Simulation summary

1. WOs₃B₄ (Fmm2, #42): r²SCAN magnetic moment 0.00 Bohr magnetons per atom